{"formula": "SnGeSi₂O₈", "sg": "R3m, #160", "xc": "HSE06@PBE", "calculated electronic band gap [eV]": 4.94}
{"formula": "HfTi₃O₈", "sg": "Cmmm, #65", "case": "ε_biax = +0.75% in the (010) plane", "xc": "GFN1-xTB (tight binding)", "remark": "doubtful", "m_e* [mₑ]": 1.43}